Within RPBE, zinc impurity at the (20-21)[1-210] symmetric tilt boundary in hexagonal close-packed ruthenium (one solute atom per 0.72 nm²) (remark: the same calculation in r2SCAN missed its lab check) is found to have an impurity segregation energy from substitutional solution in bulk ruthenium, energetically most favourable site (negative if bound) of -0.73 eV.